compound & functional & remark & ΔH$_{rxn}$ at 298 K [kJ mol⁻¹] \\
\hline
gas-phase oxidative addition of CH$_3$OH to Ru(CH$_2$CHCH$_2$)$_2$ to form RuH(CH$_2$CHCH$_2$)$_2$(CH$_3$O) & PBE0-D3(BJ)//ωB97X-D3(BJ) & the same calculation in ωB97M-V missed its lab check on transition metals' reaction enthalpies & -38.9 \\